gaseous AlOBr, name: bromooxoaluminium by PBE0-D3(BJ)//ωB97X-D3(BJ) (remark: not checked against measurements) => vertical ionization potential 9.92 eV, IE_ad 9.65 eV, electron affinity at the fixed neutral geometry 1.08 eV, adiabatic electron affinity (AEA) 1.85 eV, VDE of the anion 2.68 eV
amorphous In-Ga-Zn oxide (In:Ga:Zn = 2:2:1), O atom (bonded to 1 In and 2 Ga; 3.62 Å from the defect) at interstitial H (charge +1; as a hydroxyl; nearest metals Ga at 2.3 Å, Zn at 2.5 Å, Zn at 2.9 Å, In at 3.0 Å and In at 3.1 Å) by LAK on r2SCAN geometries (remark: such values missed their lab check; a learned potential made the glass; the sign means little, as η is near 1) => ¹⁷O quadrupolar coupling constant C_Q -3.76 MHz
the gas-phase dissociative electron attachment e⁻ + Si(CH2Ph)F3 → SiF3⁻ + CH2Ph by ωB97M-V//ωB97X-D3(BJ) (remark: not checked against measurements) => thermochemical threshold at 0 K 1.29 eV
MeSO3H adsorbed on TiN(111), with a full layer of NH in the places of the next N, undissociated, 1.08 molecules/nm² by r2SCAN+rVV10 (remark: an idealized termination; at best metastable, as a reacted form is lower in r2SCAN+rVV10) => E_def(surface) 0.24 eV, adsorbate distortion energy 0.13 eV, interaction term of the adsorption energy, with adsorbate and surface in their deformed geometries -1.16 eV, adsorption energy contribution from nonlocal vdW correlation -0.31 eV
isolated neutral Se–Se atom pair, lowest electronic state found, classical scattering by the repulsive part of the potential, Se striking Se at rest, by laboratory energy by scalar-relativistic r2SCAN (remark: not checked against measurements) => elastic stopping cross section at 200 eV 418 eV Å², elastic stopping cross section at 600 eV 769 eV Å², elastic stopping cross section at 2000 eV 1410 eV Å², elastic stopping cross section at 6000 eV 2210 eV Å²
HfCl₄/amorphous HfO₂ adsorption system with a bare substrate, undissociated, 0.84 molecules/nm² by HSE06-D3//r2SCAN+rVV10 (remark: not checked against measurements; partly dissociated, with a bond stretched by over 18%; one small patch, and a learned potential made the glass; at best metastable, as a reacted form is lower in r2SCAN+rVV10) => adsorption energy (negative if bound) -3.98 eV
clean GaAs(001)-β2(2×4), reaction SiH4(g) → SiH3* + H* (dissociative adsorption) at the two atoms of one dimer (bare As and bare As), the dimer is a top one, 2.55 nm² cell by r2SCAN+rVV10 => zero-point vibrational energy (ZPVE) correction to the barrier height, measured from the adsorbed state -0.08 eV, zero-point energy correction to the transition-state energy relative to the separated reactants -0.05 eV, ZPE correction to the adsorption energy of the unreacted adsorbed state 0.04 eV, zero-point correction to ΔE_rxn, from the separated reactants to the product 0.03 eV
the gas-phase reaction GaH2(OMe) → GaH3 + HCHO by PBE0-D3(BJ) => absolute value of the TS imaginary frequency 237 1/cm, internuclear distance of the partially broken C-H bond in the activated complex 1.991 Å, internuclear distance of the partially broken Ga-O bond in the activated complex 2.175 Å, interatomic distance between gallium and hydrogen in the transition state, for the bond that forms 1.621 Å
pair of neutral Cr and Rb atoms in vacuum, state: lowest found, energy reference: free atoms by scalar-relativistic MP2 (remark: not checked against measurements) => interatomic potential energy U(r) at r = 0.35 Å 4174.6 eV, interatomic potential energy U(r) at r = 0.4 Å 2852.0 eV, interatomic potential energy U(r) at r = 0.45 Å 2021.3 eV, interatomic potential energy U(r) at r = 0.5 Å 1483.6 eV, interatomic potential energy U(r) at r = 0.6 Å 851.9 eV, interatomic potential energy U(r) at r = 0.7 Å 510.9 eV
gaseous AsH2(vinyl), name: vinylarsine by ωB97M-V without VV10//ωB97X-D3(BJ) => μ_tot 0.72 D
Ru(0001) surface covered by disordered RuO₂ with 3.8 OH/nm² (Ru native-oxide model), reaction Ru(tmm)(CO)3 → Ru(tmm)(CO)2* + CO (Ru(tmm)(CO)3 = tricarbonyl(trimethylenemethane)ruthenium) at a full inhibitor layer of bis(dimethylamino)dimethylsilane (bound by SiMe2(NMe2)2 + H* → SiC4H12N* + C2H7N; 1.9 per nm²), simulation cell cross-section 1.57 nm² by optB88-vdW//r2SCAN+rVV10 (remark: not checked against measurements; its electronic state is in doubt; one patch of a glass that a learned potential made) => energy of the separated products relative to the separated reactants 1.10 eV
amorphous In-Ga-Zn oxide (In:Ga:Zn = 1:1:2), Ga atom (bonded to 4 O; 3.59 Å from the defect) at an O vacancy (charge 0; the missing O was bonded to 1 In, 1 Ga and 1 Zn; nearest metals Ga at 1.4 Å, In at 1.8 Å, Zn at 2.4 Å, Zn at 3.2 Å and Zn at 3.3 Å) by HSE06 on r2SCAN geometries (remark: such values missed their lab check; a learned potential made the glass) => nuclear quadrupole coupling constant C_Q of ⁷¹Ga -19.3 MHz
CH3N(CH3)CH2C adsorbed on Al/Ni-terminated NiAl(110) by rev-vdW-DF2 => net Bader charge of the adsorbate -1.45 e, change in work function due to adsorption of one adsorbate per 0.94 nm² -1.15 eV, highest-frequency harmonic mode of the adsorbate 3014 1/cm
non-crystalline In–Ga–Zn oxide with [In]:[Ga]:[Zn] = 1:3:2, O atom (bonded to 1 In and 2 Ga at 1.85 to 2.21 Å), pristine, quenched model 2 by HSE06 on r2SCAN geometries (remark: such values missed their lab check; a learned potential made the glass) => ¹⁷O quadrupolar coupling constant C_Q 5.62 MHz
gaseous Ru(NH3), name: ammineruthenium by PBE0-D3(BJ)//ωB97X-D3(BJ) (remark: the triplet is spin-contaminated, so the true gap may differ much; a ground state's spin is unsure) => electronic energy of the triplet state with respect to the quintet state 0.08 eV
gaseous HNO3, name: nitric acid by ωB97M-V//ωB97X-D3(BJ) => vertical ionization potential 12.52 eV
β-Mn-type Mo₃Al₂C, DFT-r2SCAN optimised crystal structure by PBEsol + Boltzmann transport with a constant relaxation time (remark: the same calculation in r2SCAN missed its lab check on Hall coefficients for a constant mean free path) => low-field ordinary Hall constant at 295 K (positive if hole-like) 12.6 ×10⁻¹⁰ m³/C
diamond cubic Si (Fd-3m), vacancy of Si next to interstitial O, in its lowest form at each charge by r²SCAN => lowest eigenvalue of the elastic dipole tensor in charge state 0 (positive for lattice expansion) -14.2 eV, intermediate eigenvalue of the elastic dipole tensor in charge state 0 (positive for lattice expansion) -13.4 eV, highest principal component of the elastic dipole tensor, P_max (charge state 0, positive for expansion of the host) 3.6 eV
amorphous In-Ga-Zn oxide (In:Ga:Zn = 5:1:6), In atom (bonded to 6 O at 2.14 to 2.26 Å), defect-free, quenched sample 4 by HSE06 on r2SCAN geometries (remark: such values missed their lab check, which had only other elements; a learned potential made the glass) => nuclear quadrupole interaction constant C_Q(¹¹⁵In) 137 MHz
the gas-phase dissociative electron attachment e⁻ + BCl2(dmp) → BCl2⁻ + dmp, dmp: 3-dimethylaminopropyl by PBE0-D3(BJ)//ωB97X-D3(BJ) (remark: not checked against measurements) => thermochemical threshold at 0 K 4.08 eV
the gas-phase dissociation InF2I → InFI + F by r2SCAN-D4//ωB97X-D3(BJ) (remark: not checked against measurements) => dissociation energy at 0 K 4.35 eV
EtCOOH adsorbed on bare NiSi(010), in the setting Pnma, whose b is the shortest axis, undissociated, 0.89 molecules/nm² by rev-vdW-DF2 (remark: the thin slab distorts; the surface is metastable, as it has a lower form; at best metastable, as a reacted form is lower in r2SCAN+rVV10; a bond of the surface opens) => shortest O-Si bond length between adsorbate and surface 1.71 Å
bare Cu2O(111), ordered monolayer of the carboxylic acid C11H5F17O2 (R-COOH → RCOO* + H*, R = 1H,1H,2H,2H-perfluorodecyl, H* on a surface anion), 2.15 molecules per nm², 2 per cell by BEEF-vdW on rev-vdW-DF2 geometries (remark: not checked against measurements; a non-stoichiometric surface may be more stable; protons moved, so the layer isn't quite the equation's product; includes a rearrangement of the surface) => energy change per molecule on reaction of the gas with the uncoated surface (negative if energy is released) -2.05 eV
monoclinic ZrO₂ (#14), point defect Cl(O), charge +2, spin 1/2, on the O site with 3 Zr at a mean 2.09 Å, about C1 symmetry, nucleus: O with 3 Zr at 2.06 to 2.15 Å, 2.66 Å from the atom with the most spin by HSE06 (remark: this charge is never the stable one) => isotropic hyperfine interaction with the oxygen-17 nucleus -4.46 MHz, A_dip(¹⁷O) (A∥ = A_iso + 2A_dip) -5.44 MHz, ¹⁷O quadrupolar coupling constant C_Q 0.55 MHz, η 0.71, atomic spin population (Voronoi partitioning) 0.029 electrons, s-orbital spin population in the atom's PAW sphere 0.001 electrons